DFT results

We ran r2SCAN+rVV10 on wurtzite GaN alloyed with Zn and Sn at 12.5% and 12.5% of the cation sites, respectively (zero stress, one Ga₃₆Zn₆Sn₆N₄₈ special quasirandom structure (SQS)) (remark: not checked against measurements) and found that its ε_⊥^S (static, E ⊥ c) is 10.63 and its static dielectric constant along c at fixed strain is 11.96.
We ran r2SCAN on wurtzite AlN alloyed with Zn and Zr at 4.17% and 4.17% of the cation sites, respectively (zero stress, one Al₄₄Zn₂Zr₂N₄₈ special quasirandom structure (SQS)) and found that its ε_⊥^S (static, E ⊥ c) is 8.28 and its static dielectric constant along c at fixed strain is 10.08.